Calculated properties

## Na2NiFeF7 in Imma
PBEsol+DMFT results
remark: not the ground state
largest local d moment surviving at long times in the paramagnet: 4.829 Bohr magnetons
largest equal-time local magnetic moment of any d shell: 4.845 Bohr magnetons

## Ti5Sn3O in P63/mcm, neutral Sn-on-Ti antisite (8-fold site), 36-atom cell
PBEsol+DMFT results
largest local d moment surviving at long times in the paramagnet: 0.228 Bohr magnetons
largest equal-time local magnetic moment of any d shell: 1.697 Bohr magnetons

## Rb2MgFeH6 in P-3m1
PBEsol+DMFT results
largest local d moment surviving at long times in the paramagnet: 0.000 Bohr magnetons
largest equal-time local magnetic moment of any d shell: 1.243 Bohr magnetons

## cubic CoHfInIr in No. 216
PBEsol+DMFT results
largest local d moment surviving at long times in the paramagnet: 0.784 Bohr magnetons
largest equal-time local magnetic moment of any d shell: 1.544 Bohr magnetons
quasiparticle mass enhancement 1/Z: 2.466

## cubic CrIrTi₂ in No. 225
PBEsol+DMFT results
largest local d moment surviving at long times in the paramagnet: 0.671 Bohr magnetons
largest equal-time local magnetic moment of any d shell: 2.065 Bohr magnetons

## tetragonal FeNiPt₂ in No. 123, Ta_Pt center, site fraction 1/16
PBEsol+DMFT results
largest local d moment surviving at long times in the paramagnet: 2.715 Bohr magnetons
largest equal-time local magnetic moment of any d shell: 2.900 Bohr magnetons

## monoclinic Sr₂FeNbO₆ (strontium iron niobate) in No. 14, (010) facet, film thickness 8.3 Å
PBEsol+DMFT results
remark: not the ground state
largest local d moment surviving at long times in the paramagnet: 4.693 Bohr magnetons
largest equal-time local magnetic moment of any d shell: 4.723 Bohr magnetons

## CaMnOS in Cmc21, (100) surface, 5.6 Å film
PBEsol+DMFT results
remark: not the ground state
largest local d moment surviving at long times in the paramagnet: 4.775 Bohr magnetons
largest equal-time local magnetic moment of any d shell: 4.799 Bohr magnetons

## hexagonal Mn₅Si in No. 189
PBEsol+DMFT results
largest local d moment surviving at long times in the paramagnet: 0.568 Bohr magnetons
largest equal-time local magnetic moment of any d shell: 2.093 Bohr magnetons

## cubic AuSiV₆ in No. 200, neutral Va_Si center, calculated in a cell of 32 atoms
PBEsol+DMFT results
largest local d moment surviving at long times in the paramagnet: 0.377 Bohr magnetons
largest equal-time local magnetic moment of any d shell: 1.952 Bohr magnetons

## orthorhombic CoRb₂Se₂ in No. 72
PBEsol+DMFT results
remark: not the ground state
largest local d moment surviving at long times in the paramagnet: 2.856 Bohr magnetons
largest equal-time local magnetic moment of any d shell: 2.887 Bohr magnetons

## orthorhombic Se₈VW₃ in No. 25
PBEsol+DMFT results
largest local d moment surviving at long times in the paramagnet: 0.392 Bohr magnetons
largest equal-time local magnetic moment of any d shell: 1.855 Bohr magnetons

## rhombohedral C₄NbTaTi₂ in No. 166, neutral v_Ti center, calculated in a cell of 32 atoms
PBEsol+DMFT results
largest local d moment surviving at long times in the paramagnet: 0.066 Bohr magnetons
largest equal-time local magnetic moment of any d shell: 1.642 Bohr magnetons

## tetragonal GeNiZr in No. 129
PBEsol+DMFT results
largest local d moment surviving at long times in the paramagnet: 0.116 Bohr magnetons
largest equal-time local magnetic moment of any d shell: 1.004 Bohr magnetons
quasiparticle mass enhancement 1/Z: 1.302

## trigonal Br₆CrCs₂Li in No. 164, (101̄0) facet, film thickness 19.3 Å
PBEsol+DMFT results
largest local d moment surviving at long times in the paramagnet: 3.163 Bohr magnetons
largest equal-time local magnetic moment of any d shell: 3.333 Bohr magnetons

## mu-Fe₇Ta₆, (101̄1) facet, film thickness 8.2 Å
PBEsol+DMFT results
largest local d moment surviving at long times in the paramagnet: 1.978 Bohr magnetons
largest equal-time local magnetic moment of any d shell: 2.460 Bohr magnetons
quasiparticle mass enhancement 1/Z: 2.332